Computed values

At the PBE0-D3(BJ)//ωB97X-D3(BJ) level, the gas-phase dissociation Zr(OiPr)4 → Zr(OiPr)3 + OiPr (remark: not checked against measurements) shows a dissociation energy at 0 K of 4.78 eV.
According to LC-ωPBE-D3(BJ)/SMD//B3LYP-D4, the aqueous cleavage of the Zr-O bond of Zr(OH)3-OSi(OH)3 (a cluster model of a silicate of Zr) by H3PO4 (3 further explicit waters, etchant at 1 mol/L, a path on which the metal first binds the new group) (remark: this method missed its lab check; includes the metal's uptake of water; the metal may hold too few waters; forms with a further bridge, which can be much lower, were left out) has a Gibbs free energy of the reactant complex relative to the separated reactants at 25 °C of -63.3 kJ mol⁻¹, a G(TS1) − G(separated reactants) for Zr–O formation at 25 °C of -25.2 kJ mol⁻¹, a Gibbs free energy of the first intermediate (bond intact, new non-water ligand on the metal) relative to the separated reactants at 25 °C of -82.2 kJ mol⁻¹, a G(INT2) − G(separated reactants) at 25 °C (bond intact, new non-aqua ligand on the metal) of -45.2 kJ mol⁻¹, a ΔG‡ for Zr-O bond cleavage via TS3 measured from the separated reactants at 25 °C of -29.8 kJ mol⁻¹ and a ΔG of the product complex vs. separated reactants (25 °C) of -47.3 kJ mol⁻¹.
At the PBEsol ΔSCF on r²SCAN+rVV10 geometries level, a Hf atom (in ClH4HfN2; bonded to 2 N and Cl, and to 4 N of the surface) of the adsorbed product of the step N-HfCl2(NH2)* + NH3 → N-HfCl(NH2)2* + HCl (earlier: HfCl4 binds at N-H and loses Cl as HCl, then NH3 replaces the grafted group's Cl with NH2, releasing HCl) on β-Si$_{3}$N$_{4}$(0001) surface with 6.0 NH$_{2}$ and 6.0 NH groups per nm² (coverage 0.67 × 10¹⁴ cm⁻²) (remark: not checked against measurements; the product may have lower forms; less sure for a transition metal in a compound) shows a ΔE$_{B}$(Hf 4f7/2) relative to Hf bound to 4 Cl in HfCl$_{4}$(g) of -4.77 eV.
At the PBE0-D3(BJ) level, gaseous AlMe2 shows an electric dipole moment of 0.43 D, an energy of the highest-lying occupied molecular orbital of -4.98 eV, a calculated ΔE$_{HOMO}$-LUMO of 3.22 eV, a vibrational zero-point energy of 182.5 kJ mol⁻¹, an absolute entropy at 298 K (standard state) of 312 J/(mol K) and a harmonic IR peak position of the most intense band of 738 cm-1.
At the RPBE//rev-vdW-DF2 level, the surface reaction CH$_{3}$C(CH)CH$_{3}$(a) → CH$_{3}$C(CH)CH$_{2}$(a) + H(a) on the Si termination of hexagonal MoSi$_{2}$(10$\bar{1}$1) (remark: not checked against measurements) shows a reaction energy E$_{rxn}$, non-interacting separate adsorbates of -0.18 eV.
At the B2GP-PLYP-D3(BJ)//ωB97X-D3(BJ) level, the gas-phase dissociative electron attachment e⁻ + Si(NMe2)(OH) → Si(NMe2) + OH⁻ (remark: not checked against measurements) shows a thermodynamic energy threshold E$_{thr}$ at 0 K of 3.36 eV.
At the r²SCAN + T-matrix and Boltzmann transport level, Bi$_{\mathrm{C}}$ in 3C-carborundum in F$\bar{4}$3m (charge +1, defect conc. 1E20 cm-3, w/o free-carrier scattering) (remark: this method missed its lab check on dopants that give free carriers; the defect's scattering is probably a little low) shows a suppression of the phonon thermal conductivity at room temperature of 70 % and a Δ(1/κ) at room temperature of 4.7 m K/kW.
According to r2SCAN, an O atom (bonded to 3 Ga; 3.18 Å from the defect) at an O vacancy holding two H (charge +2; as one H on metal and a hydroxyl; the missing O was bonded to 1 In and 2 Ga; nearest metals Ga at 1.6 Å, Ga at 2.0 Å, In at 2.6 Å, Ga at 3.2 Å and Ga at 3.3 Å) in amorphous In-Ga-Zn oxide (In:Ga:Zn = 1:4:1) (remark: such values missed their lab check; a learned potential made the glass) has a C_Q (e²qQ/h) of ¹⁷O of 5.14 MHz and a η$_{Q}$ of 0.53.
At the ωB97M-V/SMD//B3LYP-D4 level, the aqueous cleavage of the Si-O bond of SiF3-OPO(OH)2 (a cluster model of phosphosilicate glass) by F⁻ (explicit solvation by 3 further H2O, 1 mol dm⁻³ etchant, by an associative mechanism) (remark: this method missed its lab check) shows a gas-phase electronic energy term in the Gibbs free energy barrier ΔG‡ at 25 °C of 52.6 kJ mol⁻¹, an implicit solvation contribution to the free energy barrier at 25 °C of -3.1 kJ mol⁻¹, a ΔZPE term of the free-energy barrier ΔG‡ at 25 °C of -12.0 kJ mol⁻¹, a thermal enthalpy contribution to ΔG‡ at 25 °C of -1.2 kJ mol⁻¹ and an entropy term (-TΔS) of the free energy barrier at 25 °C of 0.8 kJ mol⁻¹.
According to r²SCAN+rVV10//rev-vdW-DF2, the loss of one H atom from adsorbed CH$_{3}$N(CH$_{2}$)CH$_{3}$ to the Cu(111) surface, leaving CH$_{3}$N(CH)CH$_{3}$* and H* (remark: not checked against measurements) has a reaction energy E$_{rxn}$, non-interacting separate adsorbates of 0.35 eV.
At the ωB97M-V/SMD//B3LYP-D4 level, the intermediate in the aqueous cleavage of the Si-O bond of C8H24O4Si4 (SMILES C[Si]1(C)O[Si](C)(C)O[Si:1](C)(C)[O:2][Si](C)(C)O1, between its mapped atoms) by OH⁻ (3 further explicit waters, etchant at 1 mol/L, associative path; at this point: adduct) shows a Wiberg bond index of the Si–O bond to the leaving group of 0.45, an intrinsic atomic orbital (IAO) charge on the Si center of 1.63 e and an IAO partial charge of the leaving oxygen atom of -1.00 e.
At the detailed balance with unit sticking on rev-vdW-DF2 level, atomic Zn adsorbed on Rh(111) (remark: this method missed its lab check on binding energies) shows a log10(k$_{des}$/s⁻¹) at 200 °C of -3.7, a log10(k$_{des}$/s⁻¹) at 300 °C of -0.6 and a log10(k$_{des}$/s⁻¹) at 400 °C of 1.5.